compound & space group & system & method & remark & surface energy γ [J m⁻²] \\
\hline
orthorhombic potassium cadmium fluoride (KCd$_2$F$_5$) & Immm & (100) surface plane, 7.0 Å film & r2SCAN+D3(BJ)-ATM & - & 0.6 \\
tetragonal cesium platinum hydride (Cs$_2$PtH$_4$) & P4$_2$/mnm & (100) surface plane, 12.2 Å film & r2SCAN & - & 0.2 \\
tetragonal intermetallic YZn$_2$Ga$_2$ & P4/nmm & (100) surface plane, 6.1 Å film & HSE12s & doubtful: it includes the strain energy of another functional's geometry & 1.2 \\
trigonal intermetallic MgY$_2$Rh$_3$ & P$\bar{3}$m1 & (10$\bar{1}$0) surface plane, 12.1 Å film & HSE06 & doubtful: it includes the strain energy of another functional's geometry & 1.6 \\
trigonal strontium yttrium platinum phosphide (SrYPt$_2$P$_2$) & P$\bar{3}$m1 & (11$\bar{2}$0) surface plane, 6.1 Å film & r2SCAN+SOC & doubtful: it includes the strain energy of another functional's geometry & 1.3 \\
Cs₂HgSnTe₄(100) slab & I4̄2m & 4.5 Å thick & r2SCAN & - & 0.2 \\
monoclinic CuBSSe & Cc & (010) surface plane, 3.6 Å film & r2SCAN+SOC & doubtful: it includes the strain energy of another functional's geometry & 0.2 \\
hexagonal magnesium scandium copper germanide (Mg$_3$Sc$_3$CuGe$_2$) & P$\bar{6}$2m & (10$\bar{1}$0) surface plane, 12.1 Å film & PET-OMAD-S (machine-learned potential) & - & 1.3 \\
orthorhombic intermetallic MgScPt & Pnma & (001) surface plane, 12.4 Å film & r2SCAN+SOC & - & 1.3 \\
tetragonal NbW$_2$Ge$_2$Si$_4$ & I4mm & (110) surface plane, 4.6 Å film & BLYP & doubtful: it includes the strain energy of another functional's geometry & 1.2 \\
trigonal lithium yttrium copper phosphide (LiYCu$_2$P$_2$) & P$\bar{3}$m1 & (10$\bar{1}$0) surface plane, 6.8 Å film & PBEsol & - & 1.7 \\
Ir5InAl4 & P4/mmm & (101) surface, 8.8 Å film & r2SCAN+SOC & doubtful: it includes the strain energy of another functional's geometry & 2.6 \\
tetragonal titanium germanide (Ti$_2$Ge) & P4/nmm & (100) surface plane, 11.0 Å film & MACE-MPA-0 (machine-learned potential) & - & 1.9 \\
Zr2Ti2N3 & C2/m & (001) surface, 15.3 Å film & MS0 & doubtful: it includes the strain energy of another functional's geometry & 2.0 \\
SrNiCu2 & R-3m & (10-10) surface, 3.6 Å film & r2SCAN & - & 1.4 \\
Y2SSeH2 & P-3m1 & (11-20) surface, 3.8 Å film & WC & doubtful: it includes the strain energy of another functional's geometry & 0.9 \\